We ran r2SCAN ΔSCF on an In atom (neighbours O at 2.01, 2.04 and 2.07 Å; H at 1.77 Å; nearest metal Ga at 3.32 Å; 1.77 Å from the defect) at an O vacancy holding two H (charge +2; as one H on metal and a hydroxyl; the missing O was bonded to 3 In; nearest metals In at 1.8 Å, In at 2.3 Å, In at 2.3 Å, In at 3.2 Å and In at 3.6 Å) in non-crystalline In–Ga–Zn oxide with [In]:[Ga]:[Zn] = 10:1:1 (remark: not checked against measurements; a learned potential made the glass; without the cell's charged background, about 0.2 eV higher per unit of positive charge) and found that its In 3d core-level shift (CLS) from the mean In binding energy in the pristine film is 0.64 eV.